Relaxed structures from a DFT study of atomic F adsorbed on Al/Rh-terminated RhAl(110) precovered with 15.8 Al per nm²

They can include metastable forms and reference structures, such as a clean host or a free molecule. Learned potentials proposed many of the starting structures, and made any amorphous part.

A slab (Al48FRh32), relaxed in rev-vdW-DF2 with the first 32 atoms held:
81
Lattice="10.3569 0 0 -3.4523 9.7646 0 0 0 25" pbc="T T F"
Rh 0.863 1.221 6
Al 3.452 1.221 6
Rh 6.042 1.221 6
Al 8.631 1.221 6
Al 0 3.662 6
Rh 2.589 3.662 6
Al 5.178 3.662 6
Rh 7.768 3.662 6
Rh -0.863 6.103 6
Al 1.726 6.103 6
Rh 4.315 6.103 6
Al 6.905 6.103 6
Al -1.726 8.544 6
Rh 0.863 8.544 6
Al 3.452 8.544 6
Rh 6.042 8.544 6
Al 0 0 8.114
Rh 2.589 0 8.114
Al 5.178 0 8.114
Rh 7.768 0 8.114
Rh -0.863 2.441 8.114
Al 1.726 2.441 8.114
Rh 4.315 2.441 8.114
Al 6.905 2.441 8.114
Al -1.726 4.882 8.114
Rh 0.863 4.882 8.114
Al 3.452 4.882 8.114
Rh 6.042 4.882 8.114
Rh -2.589 7.324 8.114
Al 0 7.324 8.114
Rh 2.589 7.324 8.114
Al 5.179 7.324 8.114
Rh 0.835 1.231 10.204
Al 3.456 1.225 10.207
Rh 6.059 1.213 10.22
Rh 2.589 3.662 10.189
Rh 7.768 3.662 10.238
Rh -0.881 6.11 10.221
Al 1.722 6.098 10.208
Rh 4.343 6.093 10.204
Al -1.74 8.534 10.242
Rh 0.863 8.544 10.179
Rh 6.042 8.544 10.239
Al 3.466 8.554 10.243
Al 8.627 1.22 10.292
Al -0.014 3.658 10.253
Al 5.192 3.666 10.253
Al 6.909 6.103 10.292
Rh 2.588 0.028 12.279
Al 10.336 0.032 12.329
Rh 4.299 2.431 12.333
Al 6.916 2.409 12.331
Al 1.725 2.454 12.302
Rh 0.879 4.891 12.334
Al 3.452 4.869 12.303
Al 8.618 4.914 12.333
Rh 2.59 7.294 12.279
Al 5.198 7.292 12.327
Al 0.018 7.377 12.331
Al 1.708 9.712 12.331
Rh -0.849 2.47 12.482
Rh 6.026 4.853 12.482
Rh -2.562 7.359 12.493
Rh 4.287 9.729 12.493
Al 3.551 1.096 14.426
Al 1.624 6.229 14.428
Al 3.596 7.953 14.544
Al -1.867 9.129 14.545
Al 5.375 3.061 14.592
Al -0.198 4.257 14.594
Al 0.592 1.804 14.831
Al 2.585 3.662 14.784
Al 4.584 5.513 14.834
Al 6.319 0.614 14.861
Al 8.247 2.444 14.892
Al 7.284 4.872 14.902
Al -1.147 6.702 14.857
Al 6.522 7.345 14.912
Al 5.557 9.737 14.922
Al 0.85 8.543 15.713
F 0.869 8.543 17.394

A slab (Al48FRh32), relaxed in rev-vdW-DF2 with the first 32 atoms held:
81
Lattice="10.3569 0 0 -3.4523 9.7646 0 0 0 25" pbc="T T F"
Rh 0.863 1.221 6
Al 3.452 1.221 6
Rh 6.042 1.221 6
Al 8.631 1.221 6
Al 0 3.662 6
Rh 2.589 3.662 6
Al 5.178 3.662 6
Rh 7.768 3.662 6
Rh -0.863 6.103 6
Al 1.726 6.103 6
Rh 4.315 6.103 6
Al 6.905 6.103 6
Al -1.726 8.544 6
Rh 0.863 8.544 6
Al 3.452 8.544 6
Rh 6.042 8.544 6
Al 0 0 8.114
Rh 2.589 0 8.114
Al 5.178 0 8.114
Rh 7.768 0 8.114
Rh -0.863 2.441 8.114
Al 1.726 2.441 8.114
Rh 4.315 2.441 8.114
Al 6.905 2.441 8.114
Al -1.726 4.882 8.114
Rh 0.863 4.882 8.114
Al 3.452 4.882 8.114
Rh 6.042 4.882 8.114
Rh -2.589 7.324 8.114
Al 0 7.324 8.114
Rh 2.589 7.324 8.114
Al 5.179 7.324 8.114
Rh 0.862 1.215 10.218
Al 3.45 1.21 10.249
Rh 6.043 1.226 10.206
Al 8.637 1.214 10.248
Rh 2.574 3.669 10.218
Al 5.186 3.67 10.232
Rh 7.774 3.662 10.22
Rh -0.858 6.094 10.221
Rh 4.314 6.115 10.206
Rh 0.86 8.539 10.216
Rh 6.044 8.54 10.223
Al 3.458 8.55 10.235
Al 0.009 3.659 10.259
Al 1.724 6.097 10.257
Al 6.91 6.098 10.255
Al -1.72 8.535 10.252
Al 5.2 0.024 12.27
Al 1.76 2.39 12.293
Al 6.937 2.423 12.288
Al -1.682 4.849 12.299
Al 3.495 4.885 12.264
Al 0.018 7.28 12.308
Al 5.201 7.297 12.307
Al -3.408 9.73 12.295
Rh 7.763 0.008 12.417
Rh -0.855 2.442 12.416
Rh 4.296 2.477 12.37
Rh 6.026 4.886 12.418
Rh 7.769 7.301 12.419
Rh 2.566 7.359 12.396
Rh -0.854 9.73 12.437
Rh 0.9 4.891 12.533
Al 9.204 0.807 14.539
Al 3.98 1.028 14.487
Al 5.736 3.292 14.524
Al 7.476 5.673 14.545
Al 2.382 5.926 14.479
Al 0.552 3.021 14.617
Al 4.022 8.165 14.597
Al -1.113 7.936 14.681
Al 1.478 8.451 14.723
Al 6.647 0.861 14.822
Al 3.153 3.42 14.752
Al 6.653 8.114 14.759
Al 1.454 0.57 14.886
Al 8.37 3.217 14.872
Al -0.27 5.427 14.912
Al 4.942 5.707 14.936
F 1.273 5.851 15.954

A slab (Al48FRh32), relaxed in rev-vdW-DF2 with the first 32 atoms held:
81
Lattice="10.3569 0 0 -3.4523 9.7646 0 0 0 25" pbc="T T F"
Rh 0.863 1.221 6
Al 3.452 1.221 6
Rh 6.042 1.221 6
Al 8.631 1.221 6
Al 0 3.662 6
Rh 2.589 3.662 6
Al 5.178 3.662 6
Rh 7.768 3.662 6
Rh -0.863 6.103 6
Al 1.726 6.103 6
Rh 4.315 6.103 6
Al 6.905 6.103 6
Al -1.726 8.544 6
Rh 0.863 8.544 6
Al 3.452 8.544 6
Rh 6.042 8.544 6
Al 0 0 8.114
Rh 2.589 0 8.114
Al 5.178 0 8.114
Rh 7.768 0 8.114
Rh -0.863 2.441 8.114
Al 1.726 2.441 8.114
Rh 4.315 2.441 8.114
Al 6.905 2.441 8.114
Al -1.726 4.882 8.114
Rh 0.863 4.882 8.114
Al 3.452 4.882 8.114
Rh 6.042 4.882 8.114
Rh -2.589 7.324 8.114
Al 0 7.324 8.114
Rh 2.589 7.324 8.114
Al 5.179 7.324 8.114
Rh 0.848 1.221 10.207
Al 3.455 1.228 10.221
Rh 6.047 1.222 10.209
Al -0.006 3.651 10.236
Rh 2.599 3.662 10.188
Rh 7.774 3.656 10.23
Rh -0.88 6.112 10.209
Al 1.731 6.112 10.221
Rh 4.329 6.098 10.215
Al -1.74 8.538 10.246
Rh 0.864 8.544 10.191
Rh 6.042 8.544 10.228
Al 8.63 1.211 10.283
Al 5.191 3.663 10.257
Al 6.91 6.099 10.283
Al 3.458 8.549 10.258
Rh 2.584 0.021 12.305
Al 6.929 2.401 12.313
Al 1.741 2.46 12.305
Al -1.725 4.901 12.325
Rh 0.868 4.889 12.298
Al 3.458 4.862 12.305
Al 0.001 7.339 12.321
Al 5.209 7.287 12.3
Al 1.714 9.745 12.306
Al 10.314 0.004 12.373
Rh 4.302 2.435 12.372
Rh 6.047 4.847 12.449
Rh 2.561 7.313 12.367
Rh 4.267 9.709 12.434
Rh -0.823 2.429 12.451
Rh -2.566 7.358 12.467
Al 3.617 1.024 14.461
Al -0.113 4.113 14.528
Al 1.897 5.92 14.461
Al 3.888 7.889 14.584
Al -1.775 9 14.573
Al 5.48 2.918 14.664
Al 6.445 0.474 14.826
Al 0.624 1.632 14.781
Al 8.359 2.229 14.769
Al 4.715 5.387 14.796
Al 6.58 7.312 14.817
Al 2.725 3.449 14.879
Al 7.365 4.751 14.866
Al -1.061 6.553 14.875
Al 1.061 8.338 14.879
Al 5.68 9.646 15.91
F 5.767 9.549 17.586

A slab (Al48FRh32), relaxed in rev-vdW-DF2 with the first 32 atoms held:
81
Lattice="10.3569 0 0 -3.4523 9.7646 0 0 0 25" pbc="T T F"
Rh 0.863 1.221 6
Al 3.452 1.221 6
Rh 6.042 1.221 6
Al 8.631 1.221 6
Al 0 3.662 6
Rh 2.589 3.662 6
Al 5.178 3.662 6
Rh 7.768 3.662 6
Rh -0.863 6.103 6
Al 1.726 6.103 6
Rh 4.315 6.103 6
Al 6.905 6.103 6
Al -1.726 8.544 6
Rh 0.863 8.544 6
Al 3.452 8.544 6
Rh 6.042 8.544 6
Al 0 0 8.114
Rh 2.589 0 8.114
Al 5.178 0 8.114
Rh 7.768 0 8.114
Rh -0.863 2.441 8.114
Al 1.726 2.441 8.114
Rh 4.315 2.441 8.114
Al 6.905 2.441 8.114
Al -1.726 4.882 8.114
Rh 0.863 4.882 8.114
Al 3.452 4.882 8.114
Rh 6.042 4.882 8.114
Rh -2.589 7.324 8.114
Al 0 7.324 8.114
Rh 2.589 7.324 8.114
Al 5.179 7.324 8.114
Rh 0.863 1.22 10.238
Rh 6.041 1.221 10.189
Rh 2.573 3.669 10.221
Al 5.174 3.657 10.208
Rh 7.795 3.652 10.203
Rh -0.863 6.103 10.238
Al 1.712 6.093 10.243
Rh 4.316 6.103 10.179
Al 6.919 6.113 10.242
Al 3.457 8.549 10.208
Rh 6.059 8.537 10.221
Rh 0.836 8.554 10.204
Al 3.439 1.216 10.253
Al 8.644 1.225 10.253
Al 0.004 3.662 10.292
Al -1.73 8.544 10.292
Al 5.177 0.012 12.303
Rh 4.332 2.45 12.334
Al 6.906 2.429 12.302
Al 1.715 2.473 12.332
Al -1.706 4.851 12.328
Al 3.47 4.935 12.331
Rh 6.042 4.854 12.279
Al 5.161 7.271 12.33
Al -0.019 7.355 12.328
Rh 2.589 7.352 12.279
Al -3.441 9.733 12.332
Rh 4.298 9.757 12.334
Rh 2.603 0.028 12.48
Rh 9.48 2.413 12.48
Rh 0.891 4.917 12.491
Rh 7.741 7.288 12.492
Al 5.078 3.785 14.427
Al 3.556 8.416 14.427
Al 7.049 5.511 14.548
Al 1.583 6.692 14.546
Al 8.829 0.62 14.595
Al 3.257 1.819 14.596
Al 6.043 1.218 14.781
Al 8.039 3.072 14.834
Al 0.594 9.132 14.835
Al 1.348 0.007 14.893
Al 0.38 2.433 14.893
Al 2.307 4.264 14.854
Al -0.38 4.906 14.912
Al -1.343 7.298 14.913
Al 6.326 7.94 14.851
Al 4.319 6.101 15.708
F 4.318 6.102 17.389

A slab (Al48FRh32), relaxed in rev-vdW-DF2 with the first 32 atoms held:
81
Lattice="10.3569 0 0 -3.4523 9.7646 0 0 0 25" pbc="T T F"
Rh 0.863 1.221 6
Al 3.452 1.221 6
Rh 6.042 1.221 6
Al 8.631 1.221 6
Al 0 3.662 6
Rh 2.589 3.662 6
Al 5.178 3.662 6
Rh 7.768 3.662 6
Rh -0.863 6.103 6
Al 1.726 6.103 6
Rh 4.315 6.103 6
Al 6.905 6.103 6
Al -1.726 8.544 6
Rh 0.863 8.544 6
Al 3.452 8.544 6
Rh 6.042 8.544 6
Al 0 0 8.114
Rh 2.589 0 8.114
Al 5.178 0 8.114
Rh 7.768 0 8.114
Rh -0.863 2.441 8.114
Al 1.726 2.441 8.114
Rh 4.315 2.441 8.114
Al 6.905 2.441 8.114
Al -1.726 4.882 8.114
Rh 0.863 4.882 8.114
Al 3.452 4.882 8.114
Rh 6.042 4.882 8.114
Rh -2.589 7.324 8.114
Al 0 7.324 8.114
Rh 2.589 7.324 8.114
Al 5.179 7.324 8.114
Rh 0.857 1.221 10.22
Al 3.445 1.213 10.232
Rh 6.057 1.214 10.218
Al -0.007 3.668 10.248
Rh 2.588 3.656 10.205
Al 5.18 3.672 10.249
Rh 7.768 3.667 10.218
Rh -0.866 6.107 10.223
Al 1.72 6.097 10.235
Rh 4.319 6.108 10.216
Rh 0.865 8.532 10.206
Rh 6.037 8.553 10.22
Al 8.622 1.223 10.259
Al 6.899 6.112 10.252
Al -1.731 8.549 10.255
Al 3.455 8.549 10.257
Al 10.312 0.033 12.299
Al 1.693 2.46 12.287
Al 6.871 2.493 12.293
Al 3.43 4.858 12.269
Al 8.586 4.918 12.295
Al -0.023 7.35 12.307
Al 5.16 7.367 12.307
Al 1.684 9.762 12.262
Rh 4.335 2.405 12.369
Rh 9.485 2.44 12.416
Rh 0.867 4.874 12.416
Rh 6.032 4.917 12.436
Rh -2.592 7.347 12.419
Rh 2.612 7.287 12.395
Rh -0.847 9.761 12.417
Rh 4.278 9.756 12.533
Al 2.895 1.591 14.524
Al 4.651 3.853 14.486
Al -0.574 4.078 14.539
Al 2.799 8.719 14.476
Al -2.299 8.976 14.546
Al 8.077 1.866 14.62
Al 1.156 6.482 14.595
Al 3.7 6.193 14.722
Al 6.291 6.715 14.683
Al 5.478 1.459 14.751
Al 1.983 4.021 14.82
Al -1.475 6.537 14.758
Al 0.261 1.668 14.868
Al 7.177 4.318 14.888
Al 0.236 8.939 14.927
Al 5.448 9.226 14.916
F 3.906 8.795 15.956

A slab (Al48Rh32), relaxed in rev-vdW-DF2 with the first 32 atoms held:
80
Lattice="10.3569 0 0 -3.4523 9.7646 0 0 0 25" pbc="T T F"
Rh 0.863 1.221 6
Al 3.452 1.221 6
Rh 6.042 1.221 6
Al 8.631 1.221 6
Al 0 3.662 6
Rh 2.589 3.662 6
Al 5.178 3.662 6
Rh 7.768 3.662 6
Rh -0.863 6.103 6
Al 1.726 6.103 6
Rh 4.315 6.103 6
Al 6.905 6.103 6
Al -1.726 8.544 6
Rh 0.863 8.544 6
Al 3.452 8.544 6
Rh 6.042 8.544 6
Al 0 0 8.114
Rh 2.589 0 8.114
Al 5.178 0 8.114
Rh 7.768 0 8.114
Rh -0.863 2.441 8.114
Al 1.726 2.441 8.114
Rh 4.315 2.441 8.114
Al 6.905 2.441 8.114
Al -1.726 4.882 8.114
Rh 0.863 4.882 8.114
Al 3.452 4.882 8.114
Rh 6.042 4.882 8.114
Rh -2.589 7.324 8.114
Al 0 7.324 8.114
Rh 2.589 7.324 8.114
Al 5.179 7.324 8.114
Rh 0.863 1.221 10.234
Al 3.44 1.212 10.247
Rh 6.042 1.221 10.188
Al 8.643 1.229 10.247
Rh 2.572 3.667 10.213
Al 5.179 3.662 10.216
Rh 7.785 3.656 10.212
Rh -0.863 6.103 10.235
Al 1.714 6.094 10.247
Rh 4.315 6.103 10.187
Al 6.917 6.112 10.247
Rh 0.846 8.549 10.212
Al 3.452 8.544 10.216
Rh 6.059 8.539 10.213
Al 0 3.662 10.288
Al -1.726 8.544 10.288
Al 5.183 0.013 12.308
Rh 4.325 2.445 12.321
Al 6.9 2.428 12.308
Al 1.714 2.468 12.326
Al -1.713 4.855 12.325
Al 3.458 4.895 12.308
Rh 6.032 4.88 12.32
Rh 2.599 7.326 12.319
Al 5.173 7.31 12.308
Al -0.013 7.351 12.326
Al -3.44 9.737 12.325
Rh 4.305 9.761 12.322
Rh 2.601 0.024 12.469
Rh 9.483 2.417 12.47
Rh 0.874 4.905 12.471
Rh 7.757 7.301 12.472
Al 5.182 3.66 14.434
Al 3.452 8.542 14.435
Al 8.836 0.602 14.598
Al 3.249 1.838 14.599
Al 7.111 5.485 14.597
Al 1.521 6.72 14.597
Al 6.044 1.218 14.85
Al 8.067 3.045 14.817
Al 2.293 4.277 14.818
Al 4.317 6.101 14.847
Al 6.338 7.927 14.82
Al 0.566 9.16 14.816
Al 1.347 0.014 14.885
Al 0.38 2.427 14.891
Al -0.38 4.895 14.886
Al -1.345 7.31 14.889
